First-principles data

TaNbCN (Cm), +1.2% uniaxial strain along [100]; PET-MAD-S 1.6 (machine-learned potential); energy relative to the unstrained cell 1.801 meV/atom; uniaxial stress, positive in tension 4.323 GPa
Ta₃WN₂ (Imm2); DFT-PBE; volume 13.0 Å³/atom
ordered Mg₀.₅Zn₀.₅Te (R3̄m); DFT-PBEsol; volume 24.3 Å³/atom
Ni3GeO4 (Cm), -1% uniaxial strain along [001]; rev-vdW-DF2; magnetic moment 0.47 μB/atom
PbSiGe₂ (P4̄m2), (001) in-plane biaxial strain of +0.5%; PET-MAD-S 1.6 (machine-learned potential); energy relative to the unstrained cell 0.370 meV/atom; mean in-plane stress, positive in tension 0.450 GPa
ordered GeS₀.₂₅Se₀.₅Te₀.₂₅ (Pm); DFT (LDA) (remark: doubtful: it includes the strain energy of another functional's geometry); formation energy -0.22 eV/atom
BaNa₄S₂Br₂ (P4/mmm); PET-MAD-S 1.6 (machine-learned potential); lowest optical phonon at the zone centre (negative if imaginary) 22.24 cm⁻¹
Ru₂TiTa (P4/mmm), +3% shear, axes [110] and [001]; DFT (r2SCAN); mean Fermi velocity 3.489 10⁵ m/s; energy relative to the unstrained cell 4.094 meV/atom; shear stress 2.886 GPa
ZnBe₃O₄ (Amm2), uniaxial strain ∥ [010]: +2.25%, transverse dimensions constant; MACE-MPA-0 (machine-learned potential) (remark: without LO-TO splitting); highest zone-center phonon 859 cm-1
cubic BAs, +2.25% shear, axes [001] and [110]; PBE0@PBE; calculated band gap 2.33 eV [experimental value: unstrained BAs (zincblende, F-43m): band gap = 1.82 eV]
ordered InP₀.₅Sb₀.₅ (P4̄m2), fixed In₂AsSb cell; DFT (LDA) (remark: without LO-TO splitting); highest zone-center phonon 277 cm-1
Sc₃BiN₄ (C2/m), fixed YSc₃N₄ cell; DFT-PBE; electron effective mass 0.51 m_e